SCAN+rVV10 gives an As atom occupying a Pb lattice site (9-fold site) in intermetallic Th$_5$Pb$_4$ (P6$_3$/mcm, hexagonal) (1 in every 16 substituted) a density of states within about 0.4 eV of the Fermi level of 0.758 states/eV per atom. TASK predicts that Pb3S2Se (Cm) has a calculated widest gap near the Fermi level of 1.423 eV and a calculated gap between filled and empty levels of 1.423 eV. r²SCAN gives Cd substituting for Au (11-fold site) in Au4Ag7 (P-6m2) (1 in 16) a substitution energy of -0.03 eV. HSE gives the (010) surface of YSc$_2$Hf$_3$N$_6$ (yttrium scandium hafnium nitride) (C2/m, monoclinic) (14.4 Å thick film) a density of states within about 0.2 eV of the Fermi level of 0.261 states/eV per atom. HSE06+D3(BJ) predicts that a neutral S vacancy (site 2 of 5) in HfSn3S5Se3 (Pm) (36-atom cell) (remark: doubtful: the k-mesh, or the interpolation on it, may be too coarse) has a calculated widest gap near the Fermi level of 0.948 eV. GGA-PBEsol gives a neutral Mo vacancy in barium titanium molybdenum oxide Ba2TiMoO6 (#225) (vs. pure elements, 40 atoms/cell) (remark: doubtful) a formation energy of 3.76 eV. r²SCAN gives As substituting for Si (next to 6 Pd and 3 Sc) in ScHfPd4Si2 (Amm2) (1 in 8) a substitution energy of 0.15 eV. optB88-vdW gives intermetallic TaFe$_2$Pt (I$\bar{4}$m2, tetragonal) a density of states within about 0.2 eV of the Fermi level of 0.798 states/eV per atom, a mean Fermi velocity of 3.094 10⁵ m/s, a spin polarisation near the Fermi level of -50.69 % and a largest spin moment on one atom of 1.994 μB. PET-OMAD-S+D3(BJ) (machine-learned potential) gives HgCs$_2$ClBr$_3$ (Immm, orthorhombic) a bulk modulus of 20 GPa. r2SCAN+SOC predicts that intermetallic CaAuZn$_2$ (Cmcm, orthorhombic) has a volume of 19.3 Å³/atom. r2SCAN+D3(BJ) predicts that a sheet of Ag2TeCl6 (R-3) (1 layer) (remark: doubtful) has an ionization potential of 7.05 eV. HSE predicts that intermetallic SrPd$_2$In(11$\bar{2}$0) surface (P6$_3$/mmc, hexagonal) (9.2 Å thick film) (remark: doubtful) has a density of states within about 0.2 eV of the Fermi level of 0.321 states/eV per atom. r²SCAN gives Ta$_2$MnSe$_4$ (tantalum manganese selenide) (P$\bar{1}$, triclinic) a density of states within about 0.4 eV of the Fermi level of 0.283 states/eV per atom and a largest spin moment on one atom of 4.164 μB. r²SCAN gives K$_2$FeRuS$_6$ (potassium iron ruthenium sulfide) (R3m, rhombohedral) a calculated band gap of 0.00 eV. rev-vdW-DF2 gives a Ga atom occupying a Sc lattice site in ScSCl (Pmmn, orthorhombic) (1 in every 8 substituted) a substitution energy of 4.23 eV. OFR2 predicts that a Fe atom occupying a Ru lattice site in Na$_4$RuH$_6$ (sodium ruthenium hydride) (R$\bar{3}$c, rhombohedral) (1 in every 4 substituted) has a calculated widest gap near the Fermi level of 1.478 eV and a calculated gap between filled and empty levels of 1.478 eV. r2SCAN+rVV10 predicts that YPo(001) surface (Fm$\bar{3}$m, cubic) (12.5 Å thick film) has a calculated band gap of 0.00 eV. HSE gives neutral interstitial H in FrNaH$_2$ (francium sodium hydride) (P4/nmm, tetragonal) (supercell of 32 atoms) (remark: doubtful: differences from other cells or methods may come from unequal k-meshes, smearings or other settings) a largest spin moment on one atom of 0.328 μB. HSE predicts that a Pb atom occupying a Hf lattice site in ScHfN$_2$ (scandium hafnium nitride) (P4/mmm, tetragonal) (1 in every 8 substituted) has a substitution energy of 7.58 eV. r2SCAN+rVV10 predicts that Sc2Nb2Fe2SiGe3 (Cm) has a volume of 15.7 Å³/atom. HSE predicts that a Pt atom occupying an Ir lattice site (10-fold site) in intermetallic ZrIrSn (P$\bar{6}$2c, hexagonal) (1 in every 12 substituted) has a density of states within about 0.4 eV of the Fermi level of 0.259 states/eV per atom. GGA-PBEsol predicts that I substituting for Se (site 2 of 3) in Mg2CdSe3 (Cc) (1 in 18) has a substitution energy of 1.48 eV. GGA-PBEsol predicts that the (100) surface of LaScP (lanthanum scandium phosphide) (I4/mmm, tetragonal) (8.3 Å thick film) has a surface energy of 1.12 J/m2. HSE gives a Nb atom occupying a Ti lattice site in TiFe$_3$C (titanium iron carbide) (Pm$\bar{3}$m, cubic) (1 in every 8 substituted) a density of states within about 0.4 eV of the Fermi level of 0.238 states/eV per atom.